## TaSiC2 (R3m), neutral C vacancy (next to 3 Si and 1 Ta), 28-atom cell, from the pure elements
SevenNet-l3i5 (machine-learned potential) results
ΔEf: 1.83 eV

## ordered Hf0.5Zr0.5N (P-1, No. 2), neutral missing N atom (next to 2 Hf and 4 Zr), 32-atom cell, from the pure elements
rev-vdW-DF2 results
remark: doubtful: it includes the strain energy of another functional's geometry
ΔEf: 3.72 eV

## InAs, neutral In-on-As antisite defect, 32-atom cell, As-rich
PBEsol results
ΔEf: 2.57 eV

## calcite-type GaBO3 (R-3c), neutral O vacancy, 40-atom cell, from the pure elements
LDA results
remark: doubtful: it includes the strain energy of another functional's geometry
ΔEf: 6.55 eV

## rutile ZnF2 (P42/mnm), neutral F interstitial, 24-atom cell, Zn-rich
PBEsol results
ΔEf: 4.70 eV

## SiC (Cm), neutral Si vacancy (site 5 of 5), 30-atom cell, Si-rich
PBE results
ΔEf: 1.42 eV

## zinc-blende GaN (F-43m), neutral N vacancy, 32-atom cell, Ga-rich
SevenNet-0 (machine-learned potential) results
ΔEf: 3.27 eV

## ordered InP0.5Sb0.5 (P-4m2, No. 115), neutral In-on-P antisite defect, 32-atom cell, from the pure elements
LDA results
ΔEf: 1.62 eV

## Pb2SSe (R-3m), neutral S vacancy, 28-atom cell, from the pure elements
PBE results
ΔEf: 2.05 eV

## NbReSi4 (C2/m, No. 12), neutral missing Nb atom, 36-atom cell, from the pure elements
PET-OMAD-S (machine-learned potential) results
ΔEf: 3.76 eV

## ordered Cd0.5Zn0.5O (Pmn2_1, No. 31), neutral Cu interstitial, 32-atom cell, from the pure elements
r2SCAN+rVV10 results
remark: doubtful: it includes the strain energy of another functional's geometry
ΔEf: 1.87 eV

## ZnSiN2 (P3m1, No. 156), neutral interstitial Si, under -0.75% of biaxial strain in the (0001) plane (on the ordered crystal's own axes), 36-atom cell, from the pure elements
SevenNet-l3i5 (machine-learned potential) results
ΔEf: 3.06 eV

## TaSn3Se8 (P2/m, No. 10), neutral interstitial Sn, 24-atom cell, from the pure elements
LAK results
remark: doubtful: it includes the strain energy of another functional's geometry
ΔEf: 2.18 eV

## TaWSSe3 (P3m1, No. 156), neutral interstitial Se, 24-atom cell, from the pure elements
LDA results
remark: doubtful: it includes the strain energy of another functional's geometry
ΔEf: 2.65 eV

## ordered TaAs0.75P0.25 (C2, No. 5), neutral missing Ta atom (site 2 of 3), 32-atom cell, from the pure elements
rSCAN results
remark: doubtful: it includes the strain energy of another functional's geometry
ΔEf: 3.40 eV

## GaAlO3 (Cm, No. 8), neutral missing Ga atom (6-fold site), 30-atom cell, from the pure elements
PBE results
ΔEf: 9.12 eV

## VSi3C4 (P3m1), neutral C vacancy (site 2 of 4), 32-atom cell, from the pure elements
r²SCAN results
remark: doubtful: it includes the strain energy of another functional's geometry
ΔEf: 2.52 eV

## Bi5SbTe6 (P3m1, No. 156), neutral missing Te atom (site 6 of 6), 36-atom cell, from the pure elements
revPBE+D3(BJ) results
remark: doubtful: it includes the strain energy of another functional's geometry
ΔEf: 2.33 eV

## Na2SiO3 (Cmc2_1, No. 36), neutral missing Na atom, 36-atom cell, from the pure elements
MACE-MPA-0 (machine-learned potential) results
ΔEf: 3.08 eV

## IrO2 (P42/mnm), neutral Ir vacancy, 24-atom cell, O-rich
r²SCAN results
ΔEf: 1.11 eV

## ordered Si0.875Ge0.125 (P-43m, No. 215), neutral missing Ge atom, 32-atom cell, Si-rich
LDA results
remark: doubtful: it includes the strain energy of another functional's geometry
ΔEf: 3.96 eV

## Ta4Co2N (Fd-3m, No. 227), neutral C interstitial, 28-atom cell, from the pure elements
r²SCAN results
remark: doubtful: it includes the strain energy of another functional's geometry
ΔEf: 0.37 eV

## MoVSTe3 (P3m1, No. 156), neutral missing Te atom (site 2 of 3), 24-atom cell, from the pure elements
LDA results
remark: doubtful: it includes the strain energy of another functional's geometry
ΔEf: 1.05 eV

## rock-salt PaN, neutral C interstitial, 32-atom cell, Pa-rich
PET-OMat-S (machine-learned potential) results
ΔEf: 2.68 eV

## MgZnSiO4 (Imma, No. 74), neutral missing Zn atom, 28-atom cell, from the pure elements
PBEsol results
ΔEf: 4.82 eV

## quaternary Heusler VFeCoAl (F-43m, No. 216), neutral Co-on-Fe antisite defect, 32-atom cell, from the pure elements
PBEsol results
ΔEf: 0.03 eV

## LiAgCl2 (P3m1), neutral Cl vacancy (next to 3 Ag and 1 Li), 36-atom cell, from the pure elements
PBE results
ΔEf: 2.43 eV

## MgZn2O3 (C2/m, No. 12), neutral missing Zn atom (site 2 of 2), 24-atom cell, from the pure elements
MACE-MPA-0 (machine-learned potential) results
ΔEf: 3.55 eV

## Mo2S3Se (P-6m2), neutral Mo-on-Se antisite, 36-atom cell, from the pure elements
rev-vdW-DF2 results
ΔEf: 4.52 eV

## hexagonal La2O2S (P-3m1), neutral S vacancy, 30-atom cell, from the pure elements
PBE results
ΔEf: 4.76 eV

## ordered Ge0.1Si0.9 (R3m, No. 160), neutral Si-on-Ge antisite defect, 40-atom cell, Si-rich
SevenNet-0 (machine-learned potential) results
ΔEf: -0.01 eV

## GeSi5N8 (Pm), neutral Si vacancy (site 4 of 5), 28-atom cell, from the pure elements
RPBE+D3 results
remark: doubtful: it includes the strain energy of another functional's geometry
ΔEf: 10.93 eV